A surface Al atom (bonded to 3 N, and to Cl of the adsorbate; 0.1 Å below the adsorbate-free surface's top heavy atom; one of 2 alike) beside intact adsorbed Si2Cl6 on bare AlN(10-10) (coverage 1.08 per nm²) was studied in r²SCAN+rVV10 (remark: at best metastable, as a reacted form is lower), where its shortest bond length Al-N equals 1.77 Å, its longest bond length Al-N equals 1.85 Å and its bond length Al-Cl (to the adsorbate) equals 2.58 Å.